Simulation summary

1. Ba₂MnTeO₆ (1 1 0) (space group Fm3̄m), terminated by 2 O over Ba₂MnTeO₂, from the bulk band edges: r2SCAN+U electron affinity 3.7 eV
2. half-Heusler MnIrSb (1 1 0), terminated by MnIrSb over MnIrSb: r2SCAN meta-GGA E_vac − EF 4.5 eV
3. C6H7N3O3 (space group P212121), N vacancy, site 4a at 0.19 0.93 0.87, in equilibrium with the phases into which the crystal would decompose: r2SCAN+rVV10 with HSE06 band edges (remark: Its formation energy is below zero at every Fermi level, so either the crystal takes up this defect in bulk, or a competing phase that would limit it isn't listed) formation energy E_f of the defect with charge +1 for a Fermi level at the top of the valence band -2.23 eV, formation energy E_f of the defect with charge 0 for a Fermi level at the top of the valence band -1.54 eV, formation energy E_f of the defect with charge -1 for a Fermi level at the top of the valence band 2.19 eV
4. SrCuSn₂ (1 0 0) (space group Cmcm), terminated by SrCuSn₂ over SrCuSn₂: r2SCAN meta-GGA γ_surf 0.7 J/m2
5. BeSiAsP (space group Cc), niobium-for-silicon substitution (Nb_Si): HSE06 hybrid DFT (+1/0) charge transition level above the VBM 0.33 eV, (+1/0) charge transition level below the CBM 1.38 eV, (0/−1) charge transition level above the VBM 1.24 eV, (0/−1) charge transition level below the CBM 0.47 eV
6. Hf2(CN2)N2 (space group P-3m1), N vacancy, site 2d at 1/3 2/3 0.61, in equilibrium with the phases into which the crystal would decompose: r2SCAN with HSE06 band edges (remark: further charges may be stable) formation energy E_f of the defect with charge +3 for a Fermi level at the top of the valence band -1.70 eV, formation energy E_f of the defect with charge +2 for a Fermi level at the top of the valence band -0.67 eV, formation energy E_f of the defect with charge +1 for a Fermi level at the top of the valence band 0.82 eV, formation energy E_f of the defect with charge 0 for a Fermi level at the top of the valence band 3.96 eV, formation energy E_f of the defect with charge -1 for a Fermi level at the top of the valence band 7.12 eV, formation energy E_f of the defect with charge -2 for a Fermi level at the top of the valence band 10.60 eV
7. KNaNdTaO₅ (space group P4/nmm), sodium antisite on the potassium site (Na_K): r2SCAN with HSE06 band edges (remark: 4f levels left out) (+1/0) charge transition level above the VBM 0.99 eV, (+1/0) charge transition level below the CBM 3.98 eV
8. Ag₂HgGeS₄ (space group I4̄2m), fluorine-for-sulfur substitution (F_S), under the most favorable growth conditions for the defect: r2SCAN with HSE06 band edges formation energy E_f of the defect with charge +1 for a Fermi level at the top of the valence band -0.19 eV, formation energy E_f of the defect with charge 0 for a Fermi level at the top of the valence band 1.02 eV, formation energy E_f of the defect with charge -1 for a Fermi level at the top of the valence band 2.71 eV
9. normal spinel magnesium aluminate, beryllium-for-aluminum substitution (Be_Al): r2SCAN with HSE06 band edges number of unpaired spins in charge state +3 0.00, number of unpaired spins in charge state +2 1, number of unpaired spins in charge state +1 0.00, number of unpaired spins in charge state 0 1, number of unpaired spins in charge state -1 0.00
10. half-Heusler ScPtSb (space group F4̄3m), carbon-for-antimony substitution (C_Sb), under the most favorable growth conditions for the defect: r2SCAN with HSE06 band edges formation energy ΔEf with the Fermi level at the center of the bandgap 4.39 eV
11. HgCdTe₂ (space group P4̄m2), tellurium antisite on the cadmium site (Te_Cd): r2SCAN+rVV10 with HSE06 band edges (remark: further charges may be stable) number of unpaired spins in charge state +2 0.00, number of unpaired spins in charge state +1 1, number of unpaired spins in charge state 0 0.00
12. Sc₂GeSe₄ (space group Fd3̄m), interstitial scandium (Scᵢ), under the most favorable growth conditions for the defect: r2SCAN+rVV10 with HSE06 band edges formation energy E_f of the defect with charge +3 for a Fermi level at the top of the valence band 1.82 eV, formation energy E_f of the defect with charge +2 for a Fermi level at the top of the valence band 2.08 eV
13. Ga2Ti7O6 (space group C2/m), (010) surface, ending in Ga2Ti7O6 over Ga2Ti7O6: r2SCAN meta-GGA E_vac − EF 3.4 eV
14. GaSi₆₄ (1 0 0) (space group P4̄3m), terminated by 7 Si (out of 8 Si) over GaSi₈, 8 Si and 8 Si: r2SCAN meta-GGA E_vac − EF 5.0 eV
15. half-Heusler HfCoSb, cobalt-site vacancy (V_Co), under the most favorable growth conditions for the defect: r2SCAN with HSE06 band edges formation energy E_f of the defect with charge +3 for a Fermi level at the top of the valence band 0.48 eV, formation energy E_f of the defect with charge +2 for a Fermi level at the top of the valence band 0.22 eV, formation energy E_f of the defect with charge +1 for a Fermi level at the top of the valence band 0.03 eV, formation energy E_f of the defect with charge 0 for a Fermi level at the top of the valence band 1.47 eV
16. α-Al2O3 (space group R-3c), Ga on Al's site next to Si on Al's site: HSE06 hybrid DFT (+1/−1) charge transition level above the VBM 6.97 eV, (+1/−1) charge transition level below the CBM 1.14 eV